Calculated properties

| Crystal | Space group | System | Method | Enthalpy of formation [eV per atom] |
|---|---|---|---|---|
| HfTi<sub>3</sub>O<sub>5</sub> | C2, no. 5 | - | r2SCAN+U | -2.8 |
| AgAsSe<sub>3</sub> | Pc, no. 7 | spin-unpolarized | r2SCAN+rVV10 | 0.0 |
| PdTiO<sub>2</sub> | Pmm2, no. 25 | - | r2SCAN+U | -2.3 |
| Y<sub>5</sub>AsP<sub>3</sub> | R3m, no. 160 | - | HSE | -1.6 |
| Rb<sub>4</sub>WS<sub>5</sub> | P2<sub>1</sub>, no. 4 | - | r²SCAN | -1.2 |
| ZnW<sub>2</sub>O<sub>6</sub> | Pmn2<sub>1</sub>, no. 31 | - | r2SCAN+U | -1.9 |
| CoPd<sub>2</sub>H<sub>2</sub> | R-3m, no. 166 | - | r²SCAN | 0.0 |
| Y<sub>2</sub>ScH<sub>6</sub> | Immm, no. 71 | - | r²SCAN | -0.8 |
| Cu2Ti2O5 | P-1 | - | r²SCAN | -2.4 |
| CrRuSbO<sub>6</sub> | P4<sub>2</sub>nm, no. 102 | - | r2SCAN+U | -1.8 |
| ZnAl<sub>2</sub>SnO<sub>5</sub> | I4mm, no. 107 | - | r2SCAN+rVV10 | -2.2 |
| CuIn2GaO5 | C2/m | - | r²SCAN | -1.7 |